Compound, Space group, System, Method, Remark, Result
orthorhombic Ni3Co3MoTa, Amm2, -, r²SCAN, -, DOS near EF (about ±0.4 eV) 0.752 states/eV per atom
Co3Ni2Si10, P-1, "Mn substituting for Ni, 1 in 4", GGA-PBE, -, DOS near EF (about ±0.4 eV) 0.326 states/eV per atom
YMg2 Laves phase, -, -, r2SCAN+rVV10, -, DOS near EF (about ±0.4 eV) 0.966 states/eV per atom
HfZrTi2N4, Pmmm, -, GGA-PBEsol, -, DOS near EF (about ±0.4 eV) 0.391 states/eV per atom
TiNbCoRu, Imma, -, GGA-PBEsol, -, DOS near EF (about ±0.4 eV) 0.844 states/eV per atom; degree of spin polarisation around EF 15.98 %; largest local spin magnetic moment μ_spin 1.237 μ_B; mixing enthalpy with respect to P4/mmm TiNbRu2 and P4/mmm TiNbCo2 4.137 meV per atom
InAlNSb, R3m, "neutral Sb vacancy, 28-atom cell", GGA-PBEsol, -, DOS near EF (about ±0.4 eV) 0.206 states/eV per atom
monoclinic MoWSi4, C2/m, -, GGA-PBE, -, DOS near EF (about ±0.4 eV) 0.132 states/eV per atom; modulus of rigidity (Hill average) 184.9 GPa; Young's modulus E in the Hill approximation 429.7 GPa; polycrystalline Poisson's ratio ν (Hill average) 0.162; aggregate compressional wave velocity VP 7.588 km/s; polycrystalline transverse sound velocity 4.820 km/s
tetragonal IrO2, P4_2/mnm, "neutral oxygen interstitial (O_i), 24-atom cell", PW91, -, DOS near EF (about ±0.4 eV) 0.466 states/eV per atom
PtSe2, -, "bismuth replacing platinum (Bi_Pt) in a sheet, 14.3% Bi", GGA-PBEsol, doubtful, DOS near EF (about ±0.4 eV) 0.146 states/eV per atom
TiNbCo4, F-43m, -, GGA-PBE, -, DOS near EF (about ±0.4 eV) 1.457 states/eV per atom; degree of spin polarisation around EF -7.82 %; largest local spin magnetic moment μ_spin 0.328 μ_B
orthorhombic Al6Cu2CoIr3, Amm2, "ruthenium replacing iridium (Ru_Ir) (next to 8 Al, 4 Cu and 2 Ir), 16.7% Ru", r²SCAN, -, DOS near EF (about ±0.4 eV) 0.326 states/eV per atom
hexagonal Ti2Zr3Si3, P6_3/mcm, -, r²SCAN, -, DOS near EF (about ±0.4 eV) 0.539 states/eV per atom
Ru3Ga4, P-1, "neutral Ru vacancy (10-fold site), 35-atom cell", GGA-PBEsol, -, DOS near EF (about ±0.4 eV) 0.691 states/eV per atom
Cs3Y3N2, P-62m, -, GGA-PBE, -, DOS near EF (about ±0.4 eV) 0.958 states/eV per atom
A15 Cr3Si, -, "titanium replacing chromium (Ti_Cr), 1 in 24", DFT-LDA, -, DOS near EF (about ±0.4 eV) 0.653 states/eV per atom
SnSi4Ge5, Cm, "neutral Ge vacancy (site 4 of 5), 30-atom cell", PW91, -, DOS near EF (about ±0.4 eV) 0.202 states/eV per atom
Pb2CGe, R3m, -, GGA-PBEsol, -, DOS near EF (about ±0.4 eV) 0.260 states/eV per atom
monoclinic Mo5W3N8, Cm, "neutral nitrogen-site vacancy (V_N) (site 6 of 6), 32-atom cell", r²SCAN, -, DOS near EF (about ±0.4 eV) 0.372 states/eV per atom
MoTaSe4, -, two-dimensional (2D) nanosheet, optB88-vdW, doubtful, DOS near EF (about ±0.4 eV) 0.513 states/eV per atom
trigonal PdTeSe, P3m1, "bromine replacing selenium (Br_Se), 1 in 9", DFT-LDA, -, DOS near EF (about ±0.4 eV) 0.453 states/eV per atom
trigonal Nb2HfSnS8, P3m1, "neutral sulfur-site vacancy (V_S) (site 8 of 8), 48-atom cell", r2SCAN+D3(BJ), -, DOS near EF (about ±0.4 eV) 0.334 states/eV per atom
B2 YRh, Pm-3m, "Ir substituting for Rh, 12.5% Ir", GGA-PBEsol, "doubtful: the k-mesh, or the interpolation on it, may be too coarse", DOS near EF (about ±0.4 eV) 0.482 states/eV per atom
trigonal TiHfSe2Te2, P3m1, "antimony replacing tellurium (Sb_Te) (next to 3 Ti), 1 in 8", PBE+D3(BJ), -, DOS near EF (about ±0.4 eV) 0.394 states/eV per atom
monoclinic Au3Ni, C2/m, -, GGA-PBEsol, "doubtful: the average over energy may be far from the value at the Fermi level itself, and can even change the other way", DOS near EF (about ±0.4 eV) 0.695 states/eV per atom
monoclinic GaIn3N3As, Pm, -, r2SCAN+rVV10, -, DOS near EF (about ±0.4 eV) 0.091 states/eV per atom
L12 Au3Pt, -, -, GGA-PBEsol, -, "DOS near EF (about ±0.4 eV) 0.444 states/eV per atom; mixing enthalpy (reference states: Pt and Au, both in space group Fm-3m) 37.18 meV per atom"
monoclinic W2SeTe3, Pm, "neutral interstitial hydrogen atom (H_i), 24-atom cell", r2SCAN+D3(BJ), -, DOS near EF (about ±0.4 eV) 0.258 states/eV per atom
hexagonal Hg6ScZr, P-6m2, "neutral antisite zirconium on the mercury sublattice (Zr_Hg) (site 1 of 2), 24-atom cell", GGA-PBEsol, -, DOS near EF (about ±0.4 eV) 0.632 states/eV per atom
C15 Cu2Mg, -, "platinum replacing copper (Pt_Cu), 1 in 16", PW91, -, DOS near EF (about ±0.4 eV) 0.370 states/eV per atom
fluorite-type Al2Pt, Fm-3m, "neutral aluminum-site vacancy (V_Al), 24-atom cell", GGA-PBEsol, -, DOS near EF (about ±0.4 eV) 0.416 states/eV per atom
thiospinel Co2CuS4, -, -, DFT-LDA, -, DOS near EF (about ±0.4 eV) 0.467 states/eV per atom
4H-NbSe2, P-6m2, -, r2SCAN+D3(BJ), -, DOS near EF (about ±0.4 eV) 0.721 states/eV per atom